DFT results

formula & system & functional & remark & isotropic ¹⁷⁷Hf hyperfine coupling a [MHz] & axial ¹⁷⁷Hf hyperfine coupling b (A∥ = a + 2b) [MHz] \\
\hline
m-HfO2 & O self-interstitial adjacent to Ti incorporated on the Hf sublattice, charge +1, spin 1/2, about C1 symmetry, nucleus: Hf with 8 O at 2.04 to 2.75 Å, 2.75 Å from the atom with the most spin & PBEsol on HSE06 geometries & the isotropic part lacks core polarization & 5.24 & 2.16 \\